Simulation summary

* B2 ScRu [Pm-3m, #221], (111) biaxial strain, ε = +1%: LDA DOS within ~0.2 eV of EF 0.910 states/eV per atom, mean magnitude of the group velocity on the Fermi surface 5.237 10⁵ m/s, E(ε) − E(0) 2.373 meV atom⁻¹, average of the two in-plane principal stresses (tension taken as positive) 2.222 GPa
* BaCaPd4Sb4 [I4/mmm, #139], keeping the BaCaPd4As4 lattice: r²SCAN DOS within ~0.2 eV of EF 0.280 states/eV per atom